First-principles data

According to HSE06 on r²SCAN geometries, a Ga atom (bonded to 5 O; to 4 O without the defect; 3.23 Å from the defect) at an O vacancy (charge +2; the missing O was bonded to 2 In and 2 Ga; nearest metals Ga at 1.7 Å, Ga at 2.2 Å, In at 2.5 Å, In at 2.9 Å and Ga at 3.1 Å) in a-InGaO (In:Ga = 1:5) (remark: such values missed their lab check; a learned potential made the glass; includes a lasting rearrangement of the glass; the sign means little, as η is near 1) has a C_Q(⁷¹Ga) of 10.8 MHz.
At the TASK on r²SCAN geometries level, InGaZnO4 (R3m) with [W_Ga] = 7.7×10²⁰ cm⁻³ (6.25% of all Ga sites) (Ga and Zn in separate layers, periodic neutral dopants, undoped r2SCAN lattice, site symmetry 3m, no SOC) (remark: not checked against measurements; another form is close in energy, and other methods may prefer it) shows a calculated mean energy of the majority-spin W d level in the gap above the valence band edge of 2.37 eV, a calculated lower band edge of the majority-channel W d gap level with respect to the VBM of 2.36 eV, a calculated upper edge of the majority-spin tungsten d level in the band gap above the valence-band maximum of 2.37 eV, an occupancy of the majority-spin in-gap W d level of 100 % and a PDOS weight on W of the majority-spin W-d in-gap state of 71 %.
According to HSE06 ΔSCF on r²SCAN+rVV10 geometries, a surface O atom (bonded to H and Si, and to Mg of the adsorbate; donating an H bond to O; 0.1 Å below the adsorbate-free surface's top heavy atom) beside intact adsorbed bis(N,N'-diisopropylacetamidinato)magnesium on low-cristobalite SiO2 (101) facet terminated by single silanols at 4.9/nm² (areal coverage of 0.61 per square nanometer) (remark: its lab check passed, but had no case like this; at best metastable, as a reacted form is lower) has an O 1s BE (vs. E_vac of the adsorbate-free surface, one-point calibration to experiment) of 538.63 eV and an O 1s binding energy shift relative to the substrate peak of 0.68 eV.
According to r²SCAN, C replacing O adjacent to C replacing O in alpha-Al2O3 (R-3c, no. 167) (charge 0, C1 symmetry, atom: the other of the defect's two C, with 1 C and 4 Al as neighbours) has a single-atom spring constant k_max along the stiffest direction with all other atoms clamped of 36.9 eV/Å², an on-site IFC (intermediate axis, other atoms fixed) of 25.0 eV/Å² and an on-site IFC (softest axis, other atoms fixed) of 13.9 eV/Å².
At the HSE06 ΔSCF on r²SCAN+rVV10 geometries level, a Cl atom (bonded to Si; accepting 2 H bonds from O) of intact adsorbed SiH3Cl on amorphous HfO2 surface with OH at an areal density of 6.7 nm⁻² (areal coverage of 0.84 per square nanometer) (remark: its lab check passed, but had no case like this; one small patch, and a learned potential made the glass; at best metastable, as a reacted form is lower) shows a Cl 2p3/2 BE (vs. E_vac of the adsorbate-free surface, one-point calibration to experiment) of 202.72 eV.
At the RPBE on r²SCAN geometries level, dissolved Fe in TaN (tantalum nitride) (P-6m2, no. 187) (rich limits from the elemental reference phases or the onset of spontaneous vacancy formation, neglecting secondary compound phases) (remark: not checked against measurements; this route is in doubt) shows an activation energy for interstitial diffusion at equilibrium under Ta-rich conditions, referenced to the most stable site of 7.85 eV and an activation energy for interstitial diffusion at equilibrium under N-rich conditions, referenced to the most stable site of 9.74 eV.
According to one-shot HSE06 on r²SCAN+rVV10 orbitals and geometries, a free-standing (001) film of 6 cation layers cut from tetragonal (P42/nmc) Hf0.5Zr0.5O2 (indexed on a 3.6 × 3.6 × 5.2 Å cell, Hf and Zr in alternate planes, with 4 H2O taken up on each face per 26 Å² cell) (remark: not checked against measurements; it may have no barrier to the lower form; some molecules are loosely bound and turn easily; sensitive to the arrangement of H; only metastable; the k-mesh can miss a band edge) has an ionisation potential referenced to the higher of the two faces' vacuum levels of 8.24 eV, an ionization energy (IE) on the side with the lower vacuum energy of 8.16 eV, an electron affinity Eea of the termination with the higher vacuum energy of 2.21 eV and an electron affinity (EA) on the lower-vacuum-level side of 2.12 eV.
According to HSE06-D3(BJ)//r²SCAN+rVV10, the etch step (*N)2(*NH)SiF + HF(g) + H2O(g) → (*N)2SiF2···*NH2 + H2O(g) (HF adding across the Si-N back bond (to *NH), with H2O as the proton's relay; biaxially strained by -4%) on β-Si3N4(0001) with 6.0 NH2 and 6.0 NH per nm² (1.38 nm² cell) has a calculated band gap of the thin slab before the reaction step, including surface states of 4.19 eV, a HOMO level of the slab before the etch step (E_vac = 0) of -4.89 eV and a vacuum-referenced lowest unoccupied eigenvalue of the slab prior to the step of -0.70 eV.
According to r²SCAN+rVV10, a shorted capacitor of polar (Pca21) Hf0.5Zr0.5O2 (001) between RuAl(110) electrodes (8 cation planes thick, ordered alloy, CsCl-type RuAl strained to fit the film, abrupt single-domain model, polarization counted from cubic fluorite, with 1 O removed for each outermost cation at its top interface, polarized toward the top interface, planes counted from the interface that the polarization points away from) (remark: not checked against measurements) has an electronic density of states D(EF) in cation layer 7 of 0.035 per eV per cation and an electronic density of states D(EF) in cation layer 8 of 0.25 per eV per cation.
According to rev-vdW-DF2, CH3NCH2(a) → CH3NCH(a) + H(a) on the Al-terminated (100) face of NiAl (remark: this method missed its lab check) has an activation energy from the adsorbed reactant of 0.65 eV and an ETS relative to the gas-phase reactant of -2.05 eV.
At the GGA-PBEsol level, polar orthorhombic (Pca21) Hf0.5Zr0.5O2 with Al on 6.25% of the cation sites and P on 6.25% of the cation sites (stress-free, one quasi-random Hf14Zr14Al2P2O64 cell, single domain, axis 1 the long one and 3 along the polarization as counted from fluorite) (remark: not checked against measurements) shows a stiffness matrix element C11 of 297 GPa, a stiffness matrix element C22 of 316 GPa, a stiffness matrix element C33 of 322 GPa, a stiffness matrix element C23 of 129 GPa, a stiffness matrix element C13 of 107 GPa and a stiffness matrix element C12 of 116 GPa.
According to LAK on r²SCAN geometries, an O atom (bonded to 2 Ga and 2 Zn; 3.98 Å from the defect) at an O vacancy holding one H (charge +1; as H on metal; the missing O was bonded to 1 In, 1 Ga and 1 Zn; nearest metals Zn at 1.9 Å, In at 2.2 Å, In at 3.0 Å, Zn at 3.1 Å and Zn at 3.1 Å) in a-In–Ga–Zn–O with cation ratio In:Ga:Zn = 2:1:3 (remark: such values missed their lab check; a learned potential made the glass; includes a lasting rearrangement of the glass) has a ¹⁷O quadrupolar coupling constant C_Q of -4.06 MHz.
At the r²SCAN level, monoclinic Hf0.75Zr0.25O2, space group P21/c, with Si substituted on 6.25% of the cation sublattice (no applied stress, one SQS realization with cell contents Hf23Zr7Si2O64) shows a direction-averaged clamped-strain static permittivity of 17.8, a lowest principal static dielectric constant at constant strain of 15.1, an intermediate principal static dielectric constant at constant strain of 18.0 and a largest principal static εr at constant strain of 20.2.
According to transition-state theory on HSE06-D3(BJ)//r²SCAN+rVV10, the reaction N-H* + Ti(NMe2)4 → N-Ti(NMe2)3* + HNMe2 (first ligand exchange) on Si(100)-(2×1), with one NH2 and one H on each dimer, and every NH2 on the same side of the row (1.18 nm² cell) (remark: r2SCAN+rVV10 missed its lab check on barriers) has a decadic logarithm of the unimolecular rate constant (s⁻¹) for reaction of the adsorbed complex at 100 °C of 6.3, a decadic logarithm of the unimolecular rate constant (s⁻¹) for reaction of the adsorbed complex at 200 °C of 7.7, a decadic logarithm of the unimolecular rate constant (s⁻¹) for reaction of the adsorbed complex at 300 °C of 8.6 and a decadic logarithm of the unimolecular rate constant (s⁻¹) for reaction of the adsorbed complex at 400 °C of 9.3.
At the GGA-PBEsol level, Ca-doped monoclinic ZrO2 (P21/c) with Ca on 6.25% of cation sites and charge-compensating vacancies on 3.12% of O sites (Zr30Ca2O62 SQS supercell, one configuration, matched to the polar phase's (001) plane at 0% biaxial strain, own lowest-energy orientation) (remark: not checked against measurements; the polar phase is strongly distorted) shows a film energy relative to the polar orthorhombic phase (Pca2_1) film of -28.9 meV per formula unit.
At the ωB97X-D3(BJ) level, gaseous La(allyl)3⁺ (doublet, cation of: tris(allyl)lanthanum) shows a minimum center–ligand bond length r(La–C) of 2.574 angstrom, a longest center-to-ligand La–C distance of 3.099 angstrom, a smallest allyl-La-allyl angle of 109 degrees and a largest allyl-La-allyl angle of 113 degrees.
At the r²SCAN level, a single interstitial P atom in a-Ta50Si20N30 (initially placed in the largest voids and relaxed, averaged over sites) (remark: a learned potential made the glass) shows a net Bader charge on P in the relaxed resting position of -1.30 e, a V_Bader(P) at the energy minimum of 18.2 Å3, a P magmom, relaxed site of 0 μB and a nearest-neighbor distance of P in the relaxed structure of 2.38 angstrom.
At the HSE06-D3(BJ)//r²SCAN+rVV10 level, the etch step *YF2 + HCl(g) → *YF2-Cl + H (on 1 O) (HCl splitting its H-Cl bond) on bixbyite Y2O3(111) with a fluorinated surface holding 9.3 F per nm² (initial-state d(Y–O) = 2.20, 2.22, 2.28, 2.33 Å, d(Y–F) = 2.29, 2.38 Å, 1.94 nm² surface cell) (remark: not checked against measurements; the surface has many forms, and lower ones may exist) shows an initial-state adsorption energy Ead (negative for binding) of -0.37 eV and a product energy relative to the separated reactants of -1.71 eV.
At the DD-PBE0 on HSE06 geometries level, N replacing O adjacent to Ag replacing Zn in wurtzite ZnO (charge +2, spin 1, about Cs symmetry, nucleus: Ag with 1 N at 2.13 Å and 2 O at 2.25 Å, part of the defect, 2.13 Å from the atom with the most spin) (remark: transition-metal guests' couplings missed their lab check; the orbital term is left out, and may be large) shows an a_iso(¹⁰⁷Ag) of -52.1 MHz and an anisotropic ¹⁰⁷Ag hyperfine constant b (A∥ = a + 2b) of -5.95 MHz.
At the PBEsol ΔSCF on r²SCAN+rVV10 geometries level, an F atom (in F4W; bonded to W) of reacted WF6 (split into F4W (on Ta) and 2 × F (on Ta)) on uncovered (110) face of tantalum (areal coverage of 0.81 per square nanometer) (remark: its lab check passed, but had no case like this; other products may be lower) shows a F 1s binding energy (referenced to the Fermi level, calibrated to one measured line) of 684.47 eV.
At the binary-encounter-Bethe (BEB) theory on G0W0 levels//ωB97X-D3(BJ) level, gaseous FeF(CO)4 (name: tetracarbonylfluoroiron) (remark: not checked against measurements) shows a total electron ionization (EI) cross-section maximum of 16.9 Å² and an incident electron energy at maximum ionization cross section of 102 eV.
At the HSE level, Ca on Ga's site next to Ge on Ga's site in wurtzite GaN (P63mc) (charge +1, spin 1/2, about C1 symmetry, nucleus: Ga with 4 N at 1.92 to 1.96 Å, 1.96 Å from the atom with the most spin, the lower in isotropic coupling's size of 2 such) (remark: the isotropic part lacks core polarization) shows a principal value of A(⁶⁹Ga) closest to zero of -94.9 MHz, an intermediate-magnitude principal value of the ⁶⁹Ga hyperfine tensor of -98.0 MHz and a principal value of A(⁶⁹Ga) with the greatest magnitude of -99.8 MHz.
At the G0W0@ωB97X-D3(BJ)//ωB97X-D3(BJ) level, gaseous GeCl(OH)3 (name: chlorotrihydroxygermane) shows a negative of the energy of occupied level 1 relative to vacuum, counted from the highest, degenerate levels grouped of 12.2 eV, a negative of the energy of occupied level 2 relative to vacuum, counted from the highest, degenerate levels grouped of 12.5 eV, a negative of the energy of occupied level 3 relative to vacuum, counted from the highest, degenerate levels grouped of 12.9 eV, a negative of the energy of occupied level 4 relative to vacuum, counted from the highest, degenerate levels grouped of 13.5 eV, a negative of the energy of occupied level 5 relative to vacuum, counted from the highest, degenerate levels grouped of 14.1 eV and a negative of the energy of occupied level 6 relative to vacuum, counted from the highest, degenerate levels grouped of 16.0 eV.
According to HSE, C replacing N adjacent to C replacing N in hexagonal BN (at the measured lattice, charge +1, spin 1/2, about C2v symmetry, nucleus: N with 3 B at 1.44 Å, 2.59 Å from the atom with the most spin) has an isotropic hyperfine parameter A_iso of ¹⁴N of 4.00 MHz, a ¹⁴N dipolar HFCC A_dip (A∥ = A_iso + 2A_dip) of 5.37 MHz, an e²Qq/h (¹⁴N) of 0.91 MHz, an EFG asymmetry parameter η of 0.28, a N↑ − N↓ in the atom's Voronoi cell of 0.100 electrons and a s-orbital spin population in the atom's PAW sphere of 0.003 electrons.
At the harmonic transition-state theory on RPBE//rev-vdW-DF2 level, the reaction Rh(acac)(cod)* → Rh(CH3C(O)CHC(CH2)O)(cod)* + H* on Rh(111) precovered with 7.6 O per nm² (1.57 nm² cell, acac: acetylacetonate, cod: 1,5-cyclooctadiene) (remark: the layer rearranges into a higher form than its reference, and a lower one may exist; the layer has a lower arrangement that the search missed; the search may have missed a lower arrangement of the layer; may be too fast, as any rise to the separated fragments isn't counted; the reactant is unbound in this method, so this means little) shows a base-10 logarithm of the forward reaction rate constant in s⁻¹ at 200 °C of -4.6, a base-10 logarithm of the forward reaction rate constant in s⁻¹ at 300 °C of -1.8 and a base-10 logarithm of the forward reaction rate constant in s⁻¹ at 400 °C of 0.2.
At the rev-vdW-DF2 level, the reaction Al(N(CH3)2)3* → Al(N(CH3)2)2* + N(CH3)2* on Al-terminated θ-CuAl2(001) precovered with 21.9 Cu per nm² (1.83 nm² cell) (remark: this method missed its lab check on clean surfaces' barriers; the layer has a lower arrangement that the search missed; the surface itself rearranges; the layer rearranges into a lower form than its reference; the layer is metastable) shows an ETS relative to the gas-phase reactant of -2.26 eV and a ΔEa,app (covered − clean), with gas-phase reference states of -0.45 eV.
According to binary-encounter-Bethe (BEB) theory on G0W0 levels//ωB97X-D3(BJ), gaseous ZrCl4(NH3) (name: amminetetrachlorozirconium) (remark: not checked against measurements) has a total EI cross section (100 eV) of 20.4 Å², a total EI cross section (200 eV) of 15.8 Å², a total EI cross section (500 eV) of 9.08 Å² and a total EI cross section (1000 eV) of 5.46 Å².
According to r²SCAN, interstitial O in amorphous In-Ga-Zn oxide (In:Ga:Zn = 2:1:1) (at a site where it rests at charge 0 as a peroxide ion, with O bonded to In at 2.12 Å, In at 2.22 Å, and O bonded to Zn at 2.01 Å, In at 2.16 Å) (remark: a learned potential made the glass; not checked against measurements, and a related check on crystals missed; a single hole may be bound too weakly; one site in one model) has an effective correlation energy U of -0.51 eV.
According to ωB97M-V/SMD//B3LYP-D4, the reaction in which H2SO5 oxidizes the Si-Si bond of the silicon model cluster SiH(SiH3)(OH)-SiH3 in water (nonconcerted oxidation, 3 additional explicit H₂O, 1 M preformed etchant complex) (remark: this method missed its lab check) has an electronic energy of the entrance-channel complex relative to the separated-reactant asymptote of -41.5 kJ/mol, an electronic energy of the first transition structure (Si–O formation accompanied by H transfer) measured from the reactants at infinite separation of 22.1 kJ/mol, an electronic energy of the intermediate adduct with respect to the isolated reactants of -8.1 kJ/mol and a relative electronic energy of the product complex (separated reactants set to zero) of -584.7 kJ/mol.
At the DFT-LDA level, a bilayer of H-MoSeTe (Se-Mo-Te from the bottom) sliding from AbA BaB to AbA CbC stacking (atomic planes listed from the bottom, A/B/C for anions and a/b/c for cations) (remark: not checked against measurements) shows a lattice constant (fixed at the monolayer value) of 3.355 angstrom, a change in the electrostatic potential step (top vacuum minus bottom vacuum) of -60.5 mV, a switchable out-of-plane polarization P_2D (half the absolute change in dipole per area) of 0.268 pC/m, an interlayer slip barrier from AbA BaB stacking of 47.84 meV per unit cell, an interlayer sliding barrier per unit area starting from the AbA BaB configuration of 4.908 meV Å⁻² and an energy barrier for sliding out of the AbA CbC configuration of 2.39 meV per unit cell.
According to r²SCAN+rVV10, a slab model of the orthorhombic Pbcn ZrO2 (010) surface (free-standing, 6 cation layers) (Miller indices referred to a 5.0 × 5.6 × 5.2 Å cell, 1 H2O adsorbed per 26 Å² surface cell on each side) (remark: not checked against measurements; the Pbcn crystal isn't quite a minimum; it may have no barrier to the lower form; sensitive to the arrangement of H; only metastable) has an abs(E_vac(top face) − E_vac(bottom face)) of 0.01 eV.
According to r²SCAN+rVV10, a ferroelectric Pca2_1 ZrO2(111) film sandwiched between Ru(0001) electrodes under short-circuit conditions (6 cation planes thick, hcp Ru strained to fit the film, abrupt single-domain model, polarization counted from cubic fluorite, with 1/2 F added for each outermost cation at its top interface, polarized toward the top interface) (remark: not checked against measurements; the film became distorted at an interface) has an out-of-plane polarization change ΔPz from cubic fluorite to the film-center structure at zero field of 40.0 μC/cm², a mid-film strain along the film normal, referenced to bulk with identical in-plane lattice constants of -0.6 % and a bulk value of the average out-of-plane cation–anion polar shift of 0.17 angstrom.